Simulation summary

- monoclinic strontium osmium oxide (SrOsO3) in C2/m, (001)-oriented surface, 4.1 Å film: GGA-PBEsol calculated minimum direct band gap 0.148 eV
- orthorhombic mercury zinc sulfide (HgZn2S3) in Cmc21, (110)-oriented surface, 7.6 Å film: HSE12 calculated minimum direct band gap 3.156 eV
- tetragonal ytterbium oxide bromide in P4/nmm, 2D slab, 3 layers: r2SCAN+D3(BJ) (remark: 4f levels left out) calculated minimum direct band gap 5.065 eV
- orthorhombic YSO in Cmce: HISS+SOC calculated minimum direct band gap 3.653 eV, harmonic mean of the directional hole effective masses 0.550 m₀
- tetragonal Ga2SiSe in I-42d, (110)-oriented surface, 4.0 Å film: optPBE-vdW calculated minimum direct band gap 1.477 eV
- rhombohedral ordered Cd0.5Zn0.5S0.75Te0.25 in R3m, (11-20)-oriented surface, 4.0 Å film: HSE calculated minimum direct band gap 3.377 eV
- potassium copper cobalt hydride (K2CuCoH6), (11-20)-oriented film, about 11 Å thick (on the ordered crystal's own axes), with Br for the outermost H: HSE calculated minimum direct band gap 1.801 eV
- monoclinic In2Ga2BAs5 in Cm, (010)-oriented surface, 7.9 Å film: HSE calculated minimum direct band gap 1.410 eV
- tetragonal ordered Hg0.75Zn0.25Se in I-42m, (100)-oriented surface, 15.0 Å film: r²SCAN calculated minimum direct band gap 0.615 eV
- monoclinic YAgSSe in P21, (100)-oriented surface, 12.5 Å film: r²SCAN calculated minimum direct band gap 1.956 eV
- monoclinic Sb2SSeI2 in Pm: HSE06+D3(BJ) calculated minimum direct band gap 1.823 eV, harmonic mean of the directional hole effective masses 1.298 m₀
- Bi2SeO6 in Ccce, (110) surface, 5.3 Å film: HISS+SOC calculated minimum direct band gap 4.590 eV
- monoclinic ordered Cd0.75Zn0.25S0.75Te0.25 in Cm, (010)-oriented surface, 4.1 Å film: HISS calculated minimum direct band gap 3.726 eV
- ZrSnO4 in I-4m2, (100) surface, 5.9 Å film: HISS+SOC calculated minimum direct band gap 4.981 eV
- orthorhombic ordered Ga0.5Al0.5As0.5Sb0.5 in Pmm2, (010)-oriented surface, 10.5 Å film: r2SCAN+D3(BJ)-ATM calculated minimum direct band gap 1.300 eV
- orthorhombic AlSiP3 in Pnma, (100)-oriented surface, 8.8 Å film: HSEsol (remark: doubtful: the cells may differ in a second way, such as a distortion that only some of them made, so their differences needn't come from the stated change) calculated minimum direct band gap 1.274 eV